formula  symmetry  theory  remark  result  experiment
cubic cadmium(II) fluoride  -  BEEF-vdW  -  TO phonon frequency at Γ 188 cm⁻¹  zone-centre TO phonon = 209 cm⁻¹ (fluorite, 298 K)
cubic perovskite rubidium cobalt fluoride  -  rev-vdW-DF2  the highest polar mode's  TO phonon frequency at Γ 365 cm⁻¹  -
spinel zinc gallate  -  r²SCAN+D3  the highest polar mode's  TO phonon frequency at Γ 566 cm⁻¹  -
T′-neodymium cuprate  I4/mmm, #139  HSEsol  the highest polar mode's  TO phonon frequency at Γ 531 cm⁻¹  -
rock-salt niobium(IV) carbide  Fm-3m, #225  revTPSS  -  TO phonon frequency at Γ 547 cm⁻¹  zone-centre TO phonon = 17 THz, or 567 cm⁻¹ (zone-centre optical mode, TO and LO not distinguished)
orthorhombic tantalum(V) nitride (Ta$_3$N$_5$)  Cmcm, #63  BLYP  the highest polar mode's  TO phonon frequency at Γ 803 cm⁻¹  -
monoclinic lanthanum vanadate  -  revPBE+D3  the highest polar mode's  TO phonon frequency at Γ 861 cm⁻¹  -
wurtzite GaN  P63mc  GGA-PBEsol  the highest polar mode's  TO phonon frequency at Γ 545 cm⁻¹  zone-centre TO phonon = 555 cm⁻¹ (wurtzite, E1, Raman spectroscopy)
chalcopyrite copper gallium disulfide  -  r²SCANh  the highest polar mode's  TO phonon frequency at Γ 368 cm⁻¹  -
cubic barium fluoride  -  BEEF-vdW  -  TO phonon frequency at Γ 159 cm⁻¹  zone-centre TO phonon = 184 cm⁻¹ (fluorite, F1u mode, infrared)
Rb2ZrF6  P-3m1  r²SCAN  the highest polar mode's  TO phonon frequency at Γ 499 cm⁻¹  -
matlockite-type bismuthyl iodide  -  revPBE+D3  the highest polar mode's  TO phonon frequency at Γ 427 cm⁻¹  -
zircon-type thulium orthophosphate  -  revPBE+D3  the highest polar mode's  TO phonon frequency at Γ 1035 cm⁻¹  -
chalcostibite CuSbS2  Pnma  PBE+D3  the highest polar mode's  TO phonon frequency at Γ 347 cm⁻¹  -
orthorhombic potassium thioantimonate  -  GGA-PBEsol  the highest polar mode's  TO phonon frequency at Γ 366 cm⁻¹  -
delafossite CuInO2  R-3m  r²SCAN0  the highest polar mode's  TO phonon frequency at Γ 633 cm⁻¹  -
bismuthinite (Bi2S3)  Pnma  LDA  the highest polar mode's  TO phonon frequency at Γ 291 cm⁻¹  -
rock-salt magnesium sulphide  -  OFR2  -  TO phonon frequency at Γ 249 cm⁻¹  zone-centre TO phonon = 251 cm⁻¹ (NaCl type)
α-tin  -  OFR2  -  TO phonon frequency at Γ 186 cm⁻¹; Γ-point LO phonon wavenumber 186 cm⁻¹  zone-centre TO phonon = 196 cm⁻¹ (α (diamond structure), 298 K, degenerate with LO), zone-centre LO phonon = 200 cm⁻¹ (298 K, semiconducting form)
zinc-blende HgSe  F-43m  r²SCAN+rVV10  -  TO phonon frequency at Γ 121 cm⁻¹  zone-centre TO phonon = 130 cm⁻¹ (zinc blende, 298 K, resonance Raman scattering)
orthorhombic antimony(III) sulfide  -  HSE  the highest polar mode's  TO phonon frequency at Γ 360 cm⁻¹  -
rhombohedral chromium(III) bromide  -  revPBE+D3  D3 may have made this false; the highest polar mode's  TO phonon frequency at Γ 296 cm⁻¹  -
alpha-copper gallium oxide  -  r²SCANh  the highest polar mode's  TO phonon frequency at Γ 633 cm⁻¹  -
CsCl-type thallous chloride  -  r²SCANh  -  TO phonon frequency at Γ 45.0 cm⁻¹  zone-centre TO phonon = 63.71 cm⁻¹